First-principles data

Sc11InAl12N24 (space group Pm), (010) surface by r2SCAN -> E_surf 1.79 J m-2
Ru2MgBa3O9(21-30) surface (space group P6_3/mmc, hexagonal) by r2SCAN (remark: may be polar) -> E_surf 1.21 J m-2